DFT results

Crystal, System, Theory, Remark, Nuclear quadrupole coupling constant C_Q of ¹⁷O [MHz]
amorphous In-Ga oxide (In:Ga = 1:1), "O atom (bonded to 2 In and 1 Ga; 3.79 Å from the defect) at interstitial H (charge -1; as a hydroxyl; nearest metals Ga at 2.4 Å, Ga at 2.6 Å, Ga at 2.6 Å, In at 2.7 Å and In at 3.4 Å)", LAK on r²SCAN geometries, "such values missed their lab check; a learned potential made the glass; metals trap two of the electrons, and in HSE06 such forms are almost never as stable as charge +1", 3.99